formula  system  theory  remark  result
unsupported 6-cation-layer Hf0.5Zr0.5O2 (100) slab cleaved from the monoclinic P21/c phase  alternating Hf/Zr layers, coverage of 2 H2O per 27 Å² surface cell on each side  one-shot HSE06 on r2SCAN+rVV10 orbitals and geometries  not checked against measurements; sensitive to the arrangement of H; the k-mesh can miss a band edge  average bulk-based EA of the two surfaces 2.04 eV
Pca2_1 ZrO2 (001) slab in vacuum (8 cation layers)  polar c axis, 27 Å² surface cell with 2 H2O adsorbed per face and 1 H⁺ moved from the P+ face to the P− face  HSE06 on r2SCAN+rVV10 geometries  not checked against measurements; sensitive to the arrangement of H; the k-mesh can miss a band edge  electron affinity χ of the positively poled surface, referenced to the bulk conduction band minimum 1.40 eV; EA (bulk band edge, negative polar face) 0.58 eV
Pca2_1 HfO2 (010) slab in vacuum (6 cation layers)  polar axis: c, biaxial strain: -1.5%, adsorbates: none  r2SCAN+rVV10  not checked against measurements; the k-mesh can miss a band edge  average bulk-based EA of the two surfaces 2.99 eV